Simulation summary

- EuRh2As2 (space group I4/mmm): r2SCAN shear modulus 29.6 GPa, Young's modulus 79.5 GPa, Poisson ratio 0.34, density 8.82 g/cm³, hydrostatic bulk modulus 78.7 GPa, universal anisotropy index 3.5
- tetragonal Y5Pd4Cu (space group P4/mmm, tetragonal): r2SCAN shear modulus 33.1 GPa, Young's modulus 88.6 GPa, Poisson ratio 0.34, density 7.28 g/cm³, hydrostatic bulk modulus 91.8 GPa, universal anisotropy index 0.02
- orthorhombic LiSrBS3 (space group Pnma, orthorhombic): r2SCAN shear modulus 21.4 GPa, Young's modulus 54.0 GPa, Poisson ratio 0.26, density 2.75 g/cm³, hydrostatic bulk modulus 37.9 GPa, universal anisotropy index 0.29
- tetragonal Ni6SbTe2 (space group I4mm, tetragonal): r2SCAN shear modulus 46.9 GPa, Young's modulus 125 GPa, Poisson ratio 0.33, density 8.88 g/cm³, hydrostatic bulk modulus 119 GPa, universal anisotropy index 0.37
- tetragonal Pd7InP2 (space group I4/mmm, tetragonal): r2SCAN shear modulus 48.4 GPa, Young's modulus 132 GPa, Poisson ratio 0.37, density 9.89 g/cm³, hydrostatic bulk modulus 167 GPa, universal anisotropy index 0.22
- Ca5MgIn6 (space group Immm): r2SCAN shear modulus 20.6 GPa, Young's modulus 52.5 GPa, Poisson ratio 0.27, density 4.63 g/cm³, hydrostatic bulk modulus 38.5 GPa, universal anisotropy index 2.7
- monoclinic Sr2(CN2)I2 (space group C2/m, monoclinic): r2SCAN+rVV10 shear modulus 7.6 GPa, Young's modulus 19.8 GPa, Poisson ratio 0.30, density 4.06 g/cm³, hydrostatic bulk modulus 4.5 GPa, universal anisotropy index 23
- monoclinic Ho4O4(BO3)Cl (space group P21/c, monoclinic): r2SCAN shear modulus 52.9 GPa, Young's modulus 139 GPa, Poisson ratio 0.31, density 7.61 g/cm³, hydrostatic bulk modulus 120 GPa, universal anisotropy index 1.3